Simulation summary

According to HSE06 on r²SCAN geometries, an O atom (bonded to 1 In, 1 Ga and 1 Zn; 2.72 Å from the defect) at an O vacancy holding one H (charge +1; as H on metal; the missing O was bonded to 1 Ga and 2 Zn; nearest metals Zn at 2.1 Å, Ga at 2.2 Å, Zn at 2.5 Å, Zn at 3.3 Å and Ga at 3.8 Å) in amorphous InGaZnO4 of low density (5.53 g/cm³) (remark: such values missed their lab check; a learned potential made the glass; includes a lasting rearrangement of the glass) has a ¹⁷O NMR quadrupolar coupling parameter C_Q of 4.79 MHz.